Crystal & Space group & System & Method & Smallest-magnitude principal value of the ¹⁷O hyperfine tensor [MHz] & Intermediate-magnitude principal value of the ¹⁷O hyperfine tensor [MHz] & Largest-magnitude principal value of the ¹⁷O hyperfine tensor [MHz] & Core spin-polarisation contribution to A_iso(¹⁷O) [MHz] \\
\hline
monoclinic HfO2 & No. 14 & nearest-neighbor Ti_{Hf}–Ba_{Hf} pair, charge -3, spin 1/2, about C1 symmetry, nucleus: O with 1 Ti at 1.83 Å, 1 Hf at 2.03 Å and 1 Ba at 2.40 Å, 1.83 Å from the atom with the most spin & HSE06 & 3.70 & 6.16 & 7.14 & -3.17 \\